First-principles data

formula & space group & method & formation energy [eV atom⁻¹] \\
\hline
LiCu$_{3}$TiS$_{4}$ & P$\bar{4}$3m & DFT (PBE) & -0.85 \\
LiVF$_{4}$ & P2$_{1}$/c & r2SCAN+U & -3.21 \\